First-principles data

[r2SCAN+rVV10 on r2SCAN geometries] Co interstitial in hydrogenated amorphous silicon carbonitride (a-SiCN:H, 21 at.% H), ensemble mean over amorphous models, lowest-energy site in each (remark: not checked against measurements; the glass is a bond-switching model; the guest binds to a flaw of the glass in some cells): double donor level (+1/+2) above Ev = 0.07 eV, donor level (0/+1) above Ev = 1.53 eV, acceptor level (−1/0) above Ev = 1.76 eV
[hybrid DFT (HSE06)] Si, substitutional sulfur impurity next to a substitutional gold impurity (SSi–AuSi), most stable configuration of each charge state: relaxation volume in charge state 0 = 2.7 Å³, minimum dE_f/dε over defect orientations for biaxial tensile strain in the (001) plane, charge state 0 = -67 meV/%, (dE_f/dε_∥)_max over orientations, (001) biaxial strain, tension positive, q = 0 = 3 meV/%, strain derivative of the defect formation energy for uniaxial stress along [110] (tensile strain positive), charge state 0, minimum over defect orientations = -50 meV/%, dE_f/dε for uniaxial stress ∥ [110] (ε > 0 in tension, q = 0, max. over orientations) = 31 meV/%
[HISS] h-BN (P63/mmc), Al on B's site, net spin 1 μB at charge -1 and 0 μB at charge -2 (remark: one charge is never the lowest (negative U); such values missed their lab check): reorganization energy in charge state -1, from the optimized geometry of charge state -2 = 1.20 eV, Huang–Rhys factor S for relaxation in charge state -1 from the geometry of charge state -2 = 25, effective phonon energy at charge -1, -1/-2 configuration coordinate = 45 meV, reorganization energy in charge state -2, from the optimized geometry of charge state -1 = 1.12 eV, Huang–Rhys factor S for relaxation in charge state -2 from the geometry of charge state -1 = 20, effective phonon energy at charge -2, -1/-2 configuration coordinate = 50 meV
[r2SCAN-D4/SMD//B3LYP-D4] the aqueous cleavage of the Si-O bond of Si(OH)3-OH by OH⁻, no further explicit waters, etchant at 1 mol/L, associative path (remark: this method missed its lab check; with so few waters the separated reactants lie too high, so the etchant seems too reactive): Gibbs free energy of the reactant complex relative to the separated reactants at 25 °C = -58.3 kJ mol⁻¹, ΔG_TS1 relative to the sum of the isolated reactants (Si–O bond making, T = 25 °C) = -0.6 kJ mol⁻¹, G_rel of the intermediate (adduct, 25 °C, separated reactants as reference) = -38.9 kJ mol⁻¹, Gibbs free energy change ΔG on going from the separated reactants to the second TS (Si–O scission) at 25 °C = -1.5 kJ mol⁻¹, free energy of the product complex with respect to the isolated reactants at 25 °C = -59.2 kJ mol⁻¹